Calculated properties

formula  case  method  remark  energy change on moving the solute from its most stable bulk Mo site to the most stable segregation site (negative if bound) [eV]
Ni at the Σ3 (111)[1-10] symmetric tilt grain boundary in bcc Mo  1.45 solute atoms per nm²  PBEsol  the same calculation in r2SCAN missed its lab check  -1.49